non-crystalline 77Ta2O5·23Al2O3 / r2SCAN with HSE06's shift (remark: a learned potential made the glass) / theoretical optical band gap Eg from the Tauc plot 4.80 eV / refractive index at 633 nm 2.009
non-crystalline Si0.75Mg0.25O0.768N0.654 / r2SCAN with HSE06's shift (remark: a learned potential made the glass) / theoretical optical band gap Eg from the Tauc plot 5.10 eV / refractive index at 633 nm 1.781
non-crystalline Ga8Ge7Se85 / r2SCAN with HSE06's shift (remark: a learned potential made the glass) / refractive index at 1550 nm 2.639
non-crystalline Si38N30H32 (at.%, 1.903 g/cm3) / r2SCAN+rVV10 (remark: a learned potential made the glass) / E 65.2 GPa / E_form -0.531 eV/atom / P -0.80 GPa
amorphous Zn69Mg25Sn6 oxide / r2SCAN with HSE06's shift (remark: a learned potential made the glass) / refractive index at 633 nm 1.969
a-Co54Ta19Ni18B9 / DFT (r2SCAN) (remark: a learned potential made the glass) / mass density 11.09 g cm⁻³ / average atomic coordination 12.1 / bond length (mean) 2.537 Å / E_form 0.00241 eV/atom
non-crystalline 51.5ZnO·19.8In2O3·28.7SnO2 / r2SCAN+rVV10 (remark: a learned potential made the glass) / mass density 6.337 g cm⁻³ / E 104 GPa / average cation coordination 5.07 / bond length (mean) 2.068 Å / E_form -1.68 eV/atom
non-crystalline Si11.5Sb24Se64.5 / a learned potential / mass density 4.431 g cm⁻³ / number density of atoms 32.00 atoms/nm³
amorphous Hf87Al13 oxynitride with 26% N / r2SCAN+rVV10 (remark: a learned potential made the glass) / mass density 9.318 g cm⁻³ / E 171 GPa / average cation coordination 6.02 / bond length (mean) 2.099 Å / E_form -3.13 eV/atom
amorphous Ge24As14Se62 / DFT (r2SCAN) (remark: a learned potential made the glass) / static relative permittivity εr 9.54
non-crystalline 79.4Nb2O5·7.5La2O3·13.1SiO2 / r2SCAN+rVV10 (remark: a learned potential made the glass) / average cation coordination 5.58 / bond length (mean) 2.000 Å / E_form -2.91 eV/atom
amorphous Hf62Al38 oxide / DFT (r2SCAN) (remark: a learned potential made the glass) / static relative permittivity εr 16.6
non-crystalline 51.8In2O3·30Ga2O3·18.2ZnO / DFT (r2SCAN) (remark: a learned potential made the glass) / static relative permittivity εr 14.1
non-crystalline 77Al2O3·23P2O5 / r2SCAN with HSE06's shift (remark: a learned potential made the glass) / theoretical optical band gap Eg from the Tauc plot 6.26 eV / refractive index at 633 nm 1.616
non-crystalline Sb31Te34Se35 / r2SCAN+rVV10 (remark: a learned potential made the glass) / mass density 5.529 g cm⁻³ / E 21.4 GPa / bond length (mean) 2.738 Å / E_form -0.0717 eV/atom
non-crystalline 47.1ZnO·21.6Ga2O3·22.2WO3·9.2In2O3 / DFT (r2SCAN) (remark: a learned potential made the glass) / static relative permittivity εr 12.5